a free-standing (101) film of 6 cation layers cut from tetragonal (P42/nmc) HfO2, indexed on a 3.6 × 3.6 × 5.2 Å cell, bare, doped with 1 Ti for Hf per 45 Å² cell, dopants in the middle layers; PBEsol on r2SCAN+rVV10 geometries (remark: not checked against measurements); E_sol (from rutile TiO2, releasing m-HfO2) 0.163 eV per Ti; unsigned change in vacuum-level step relative to the undoped film 0.01 eV